Computed values

[WC] AuGa2La3 (#123), (001) biaxial strain, ε_∥ = -2.25%, ε_⊥ = 0: DOS near E_F (about ±0.2 eV) = 0.981 states/eV per atom
[DFT (PBEsol)] manganese tetraboride (MnB4) (#58): DOS near E_F (about ±0.2 eV) = 0.184 states/eV per atom, spin polarization near E_F = -14.81 %, max. atomic spin moment m_s = 0.536 μ_B
[DFT-LDA] Si7Sn (#146), under biaxial strain of +4.5% in the (0001) plane: atomic volume = 20.2 A^3/atom
[LDA+SOC] Sc2Zr2CoNiZn2 (I4mm): DOS near E_F (about ±0.4 eV) = 0.844 states/eV per atom
[DFT (PBEsol)] As2SrZn2 (#139): ΔH_f = -0.59 eV atom⁻¹
[DFT (PBEsol)] FeGeLa (#109) (remark: not the ground state): magnetic moment per atom = 0.56 μB/atom
[DFT-LDA] GeSi3 (#122), under uniaxial strain of +3% in the [100] direction, other dimensions fixed: computed band gap = 0.32 eV
[HSE06 hybrid DFT] Cd3Hg3S4Se2 (P3m1): ΔH_f = -0.53 eV atom⁻¹